{"compound": "free-standing 2H-MoSe2 monolayer with Sb at the Se site", "method": "rev-vdW-DF2", "remark": "such values missed their lab check", "transition level above valence band (+1/0) [eV]": -0.23, "transition level below conduction band (+1/0) [eV]": 1.72, "transition level relative to the vacuum level (+1/0) [eV]": -5.76, "transition level above valence band (0/-1) [eV]": 0.53, "transition level below conduction band (0/-1) [eV]": 0.96, "transition level relative to the vacuum level (0/-1) [eV]": -5.00}
{"compound": "in-layer C interstitial in free-standing InSe monolayer", "method": "r2SCAN+rVV10 with spin–orbit coupling", "remark": "the same atoms are lower as another defect; such values missed their lab check", "transition level above valence band (+1/0) [eV]": 0.58, "transition level below conduction band (+1/0) [eV]": 1.47, "transition level relative to the vacuum level (+1/0) [eV]": -5.66, "transition level above valence band (0/-1) [eV]": 1.44, "transition level below conduction band (0/-1) [eV]": 0.61, "transition level relative to the vacuum level (0/-1) [eV]": -4.80}